trigonal C₃HfVW [P3̄m1, #164], pressure: 10 GPa; PBEsol; calculated Eg: 0.00 eV
orthorhombic Cd₄HgS₅ [Imm2, #44]; LDA; calculated Eg: 0.75 eV